| compound | symmetry | method | result |
|---|---|---|---|
| BaPd2O4 | I41/a | r²SCAN | shear modulus 25 GPa; Young's modulus of elasticity 68 GPa |
| MgTa2O6 | Pbcn, orthorhombic | HSE | ΔHf -2.97 eV/atom |